Calculations on the reaction O-H* + Hf(MeCp)2Me(OMe) → O-Hf(MeCp)2Me* + MeOH (Hf(MeCp)2Me(OMe) = methoxo(methyl)bis(methylcyclopentadienyl)hafnium) on dried amorphous SiO2, with strained, exposed Si and 1.4 free OH per nm² (1.45 nm² cell) with ωB97M-V//r2SCAN+rVV10 (remark: r2SCAN+rVV10 missed its lab check on barriers; one patch of a glass that a learned potential made; the slab has a lower form) yield an activation barrier (from the adsorbed state) of 1.70 eV and a transition-state energy (relative to the separated reactants) of -0.70 eV. With ωB97M-V//r2SCAN+rVV10, we obtain for the reaction C3H9OSi* + H* → C3H10OSi at a full inhibitor layer of (dimethylamino)trimethylsilane (bound by SiMe3(NMe2) + H* → SiC3H9* + C2H7N; 3.1 per nm²) on m-HfO$_{2}$($\bar{1}$11) with surface hydroxyls present as bridging OH (2.3 nm⁻²) and terminal OH (2.3 nm⁻²) (1.31 nm² of surface per supercell) (remark: r2SCAN+rVV10 missed its lab check on layers' densities and losses; a lower path may exist) an activation barrier of 1.05 eV. Calculations on bis(cyclopentadienyl)ruthenium adsorbed on TiN(111), with a full layer of NH in the places of the next N (0.93 nm² cell) with transition-state theory on r2SCAN+rVV10 (remark: not checked against measurements) yield a Arrhenius activation energy of molecular desorption (250 °C) of 0.54 eV, a log10 of the prefactor of molecular desorption in s⁻¹ (250 °C) of 16.5, a log10 of the rate constant of molecular desorption in s⁻¹ (150 °C) of 10.0, a log10 of the rate constant of molecular desorption in s⁻¹ (250 °C) of 11.3, a log10 of the rate constant of molecular desorption in s⁻¹ (350 °C) of 12.1 and a log10 of the rate constant of molecular desorption in s⁻¹ (450 °C) of 12.7. Calculations on bis(ethylcyclopentadienyl)ruthenium adsorbed on a full inhibitor layer of phenol (bound by phenol → C6H5O* + ½ H2; 2.5 per nm²), less one molecule per cell, on bare Ru(0001) (1.57 nm² cell, gas at 10 Pa) with transition-state theory on r2SCAN+rVV10 (remark: not checked against measurements; with estimated vibrations) yield a log10 of the equilibrium fractional coverage by the intact molecule, ignoring reactions (250 °C) of -4.5. With r2SCAN+rVV10, we obtain for dimethylbis(methylcyclopentadienyl)hafnium adsorbed on a full inhibitor layer of butanethiol (bound by BuSH → C4H9S* + ½ H2; 6.1 per nm²), less one molecule per cell, on clean Cu(111) (1.48 nm² of surface per supercell) a shortest distance from the molecule's H to an inhibitor's H of 2.23 Å, a height of the precursor's Hf above the undisturbed layer's top heavy atom of 2.3 Å and a net Bader charge of the adsorbed molecule of 0.01 e. Calculations on the reaction O-[C3H9Si]* + HfCl4 → O-HfCl3* + [C3H9Si]Cl at a full inhibitor layer of (dimethylamino)trimethylsilane (bound by SiMe3(NMe2) + H* → SiC3H9* + C2H7N; 3.3 per nm²), less one molecule per cell, on Si$_{0.5}$Ge$_{0.5}$(100) whose mixed Si-Ge dimers bear OH on Si and H on Ge, on alternating sides of the row (1.22 nm² supercell, gas pressure 10 Pa) with transition-state theory on HSE06-D3(BJ)//r2SCAN+rVV10 (remark: not checked against measurements; one random arrangement of the alloy; with estimated vibrations) yield a log10 of the rate constant of the reaction from the adsorbed state in s⁻¹ (250 °C) of -9.3. With r2SCAN+rVV10, we obtain for the reaction C5H13O2Si* + H2 → C5H14O2Si + H* at a full inhibitor layer of trimethoxy(propyl)silane (bound by Si(nPr)(OMe)3 + H* → SiC5H13O2* + CH4O; 2.0 per nm²) on native oxide of tungsten, modeled as amorphous WO$_{3}$ with 4.1 OH per nm² (1.46 nm² of surface per supercell) (remark: one patch of a glass that a learned potential made; the saddle covers only part of the step) a Si-H distance at the transition state (a bond that the reaction forms) of 1.68 Å, a H-O distance at the transition state (a bond that the reaction forms) of 1.09 Å, a H-H distance at the transition state (a bond that the reaction breaks) of 1.21 Å, a Si-O distance at the transition state (a bond that the reaction breaks) of 1.78 Å and a lower bound on the transition state's imaginary frequency of 917 cm-1. With transition-state theory on optB88-vdW//r2SCAN+rVV10, we obtain for tetrakis(dimethylamido)hafnium adsorbed on a full inhibitor layer of butyltrihydroxysilane (bound by Si(nBu)(OH)3 → SiC4H11O3* + ½ H2; 5.4 per nm²), less one molecule per cell, on bare W(110) (1.48 nm² cell, gas at 10 Pa) (remark: not checked against measurements; the reference layer relaxed to a lower form; with estimated vibrations) a log10 of the equilibrium fractional coverage by the intact molecule, ignoring reactions (250 °C) of -8.1. With transition-state theory on rev-vdW-DF2//r2SCAN+rVV10, we obtain for the reaction [C6H6N]* + Si(OH)(OtBu)3 → OH* + [C6H6N]Si(OtBu)3* (Si(OH)(OtBu)3 = tris(tert-butoxy)(hydroxy)silane) at a full inhibitor layer of aniline (bound by aniline → C6H6N* + ½ H2; 2.6 per nm²) on clean Mo(110) (1.54 nm² supercell, gas pressure 10 Pa) (remark: not checked against measurements; with estimated vibrations) a Arrhenius activation energy of the reaction from the adsorbed state (250 °C) of 2.40 eV, a log10 of the rate constant of the reaction from the adsorbed state in s⁻¹ (250 °C) of -11.0, a log10 of the reverse rate constant in s⁻¹ (250 °C) of -1.1 and a log10 of the forward rate per site in s⁻¹, ignoring the reverse reaction (250 °C) of -19.5. Calculations on the reaction [C5H14NSi]* + HfCl4 → Cl* + [C5H14NSi]HfCl3* at a full inhibitor layer of (dimethylamino)trimethylsilane (bound by SiMe3(NMe2) → SiC5H14N* + ½ H2; 1.9 per nm²) on bare cubic TaN(100), distorted (1.54 nm² cell, gas at 10 Pa) with transition-state theory on r2SCAN+rVV10 (remark: not checked against measurements; an upper limit; from a constrained structure, not a true saddle; its electronic state is in doubt; other bonds change too; the final products' energy is unknown; the ideal slab's distortion is peculiar to this cell; the true top may be higher; with estimated vibrations) yield a log10 of the net rate per site in s⁻¹, ignoring competing reactions (150 °C) of -39.3, a log10 of the net rate per site in s⁻¹, ignoring competing reactions (250 °C) of -29.3 and a log10 of the net rate per site in s⁻¹, ignoring competing reactions (350 °C) of -22.5. With transition-state theory on optB88-vdW//r2SCAN+rVV10, we obtain for the reaction Hf(NMe2)4 → C8H23HfN4* + H* (by C-H scission; Hf(NMe2)4 = tetrakis(dimethylamido)hafnium) at a full inhibitor layer of butylphosphonic acid (bound by BuPO3H2 → PC4H10O3* + H*; 3.8 per nm²), less one molecule per cell, on clean (001) surface of C54-TiSi$_{2}$ (1.57 nm² supercell, gas pressure 10 Pa) (remark: not checked against measurements; assumes that the H is carried off; the slab has a lower form; with estimated vibrations) a log10 of the net rate per site in s⁻¹, ignoring competing reactions (150 °C) of -5.9, a log10 of the net rate per site in s⁻¹, ignoring competing reactions (250 °C) of -6.2 and a log10 of the net rate per site in s⁻¹, ignoring competing reactions (350 °C) of -6.3. Calculations on the reaction Mo(C6H6)(C6H6·H)* + H2 → MoH(C6H6)(C6H6·H)* + H* (with that H on an atom that held the fragment) on β-Si3N4(0001) with 6.0 OH and 6.0 NH per nm², carrying the product of O-H* + Mo(C6H6)2 → O-Mo(C6H6)(C6H6·H)* (1.50 nm² of surface per supercell) with r2SCAN+rVV10 (remark: a product has no bond to the surface, and might desorb; other bonds change too; the slab has a lower form) yield a length of the new H-O bond in the product of 0.99 Å and a length of the new Mo-H bond in the product of 1.72 Å. With transition-state theory on HSE06-D3(BJ)//r2SCAN+rVV10, we obtain for the reaction Ru(tmm)(CO)3 → Ru(tmm)(CO)2* + CO (Ru(tmm)(CO)3 = tricarbonyl(trimethylenemethane)ruthenium) at a full inhibitor layer of ethanol (bound by EtOH + OH* → C2H5O* + H2O; 3.4 per nm²), less one molecule per cell, on amorphous MoO3 with 4.1 OH per nm² (a model of molybdenum's native oxide) (1.46 nm² cell, gas at 10 Pa) (remark: not checked against measurements; from a constrained structure, not a true saddle; one patch of a glass that a learned potential made; with estimated vibrations) a log10 of the rate constant of the reaction from the adsorbed state in s⁻¹ (250 °C) of -2.8. With transition-state theory on r2SCAN+rVV10, we obtain for the reaction MoCl5 → MoCl4* + Cl* (opening one of the surface's Si-Si bonds) on H/Si(110) (1 H on each first-layer Si) (1.25 nm² supercell, gas pressure 10 Pa) (remark: this method missed its lab check on sticking probabilities; a higher saddle may lie on the way; a spin crossing wasn't calculated; other bonds change too; the product can fall back, so it assumes a further step that takes 1 s; with estimated vibrations) a log10 of the net rate per site in s⁻¹, ignoring competing reactions (150 °C) of -15.5, a log10 of the net rate per site in s⁻¹, ignoring competing reactions (250 °C) of -15.1, a log10 of the net rate per site in s⁻¹, ignoring competing reactions (350 °C) of -14.9 and a log10 of the net rate per site in s⁻¹, ignoring competing reactions (450 °C) of -14.7.